DFT results

SevenNet-0 (machine-learned potential) predicts that tetragonal CrCo₃ [I4/mmm] ((001)-plane biaxial strain: -0.5%) has a ΔE vs. the undeformed cell of 0.183 meV/atom and a mean in-plane stress σ∥ (positive = tensile) of -0.549 GPa.

CHGNet 0.3.0 (machine-learned potential) gives cubic strontium stannate [Pm3̄m] ((111)-plane biaxial strain: +1.5%) a ΔE vs. the undeformed cell of 4.231 meV/atom and a mean in-plane stress σ∥ (positive = tensile) of 3.064 GPa.

rVV10 predicts that triclinic C₆H₈O₄ [P1] ((010)-plane biaxial strain: +1.2%) has a ΔE vs. the undeformed cell of 0.211 meV/atom and a mean in-plane stress σ∥ (positive = tensile) of 0.365 GPa.

PET-OMat-S (machine-learned potential) predicts that NpSi2 [C2/c] (+3% biaxial strain in the (010) plane) has a ΔE vs. the undeformed cell of 21.39 meV/atom and a mean in-plane stress σ∥ (positive = tensile) of 5.755 GPa.

GGA-PBEsol gives pyrite palladium diselenide (ε_[010] = +1%, uniaxial) a ΔE vs. the undeformed cell of 0.037 meV/atom and a uniaxial stress (tension positive) of 0.272 GPa.

PET-OMat-S (machine-learned potential) gives orthorhombic InGe₂Te₃ [Immm] ((001)-plane biaxial strain: -1.5%) a ΔE vs. the undeformed cell of 3.663 meV/atom and a mean in-plane stress σ∥ (positive = tensile) of -1.385 GPa.

PET-OMAD-S (machine-learned potential) predicts that monoclinic ordered Al₁.₅Ga₀.₅Se₃ [Cm] ((001)-plane biaxial strain: -1.5%) has a ΔE vs. the undeformed cell of 2.604 meV/atom and a mean in-plane stress σ∥ (positive = tensile) of -0.978 GPa.

GGA-PBEsol predicts that trigonal Na₂PtC₆N₆ [P3̄1m] ((0001)-plane biaxial strain: +1%) has a ΔE vs. the undeformed cell of 0.099 meV/atom and a mean in-plane stress σ∥ (positive = tensile) of 0.197 GPa.

Stillinger-Weber (force field) gives Zn4Hg3Se3Te4 [R3m] (+2% biaxial strain in the (0001) plane, other dimensions held) a ΔE vs. the undeformed cell of 7.662 meV/atom and a mean in-plane stress σ∥ (positive = tensile) of 2.137 GPa.

GGA-PBEsol gives Zr3GeO8 [I-42m] (+0.8% uniaxial strain along [001]) a ΔE vs. the undeformed cell of 0.559 meV/atom and a uniaxial stress (tension positive) of 2.292 GPa.

PBEsol+D3(BJ) gives rhombohedral Sb2Te3 [R-3m] (+2.25% shear strain between [1-100] and [0001]) a ΔE vs. the undeformed cell of 2.477 meV/atom and a shear stress of 1.139 GPa.

MACE-MPA-0 (machine-learned potential) predicts that MnFe3Co3 [Fmm2] (-1.2% uniaxial strain along [010]) has a ΔE vs. the undeformed cell of 1.067 meV/atom and a uniaxial stress (tension positive) of -2.397 GPa.

GGA-PBEsol predicts that Mg6Zn3HgS2Te8 [Cm] (+2% biaxial strain in the (100) plane, other dimensions held) has a ΔE vs. the undeformed cell of 6.628 meV/atom and a mean in-plane stress σ∥ (positive = tensile) of 1.711 GPa.

r²SCAN gives BaPbSn2O6 [Amm2] (+0.5% biaxial strain in the (001) plane) a ΔE vs. the undeformed cell of 0.458 meV/atom and a mean in-plane stress σ∥ (positive = tensile) of 1.328 GPa.

PET-OMAD-S (machine-learned potential) predicts that WMo2TaO8 [P2/m] (+3.38% shear strain between [100] and [001]) has a ΔE vs. the undeformed cell of 12.29 meV/atom and a shear stress of 10.42 GPa.

r2SCAN+rVV10 gives triclinic C₁₄H₁₄N₄O₄ [P1̄] ((001)-plane biaxial strain: +3%) a ΔE vs. the undeformed cell of 0.895 meV/atom and a mean in-plane stress σ∥ (positive = tensile) of 0.469 GPa.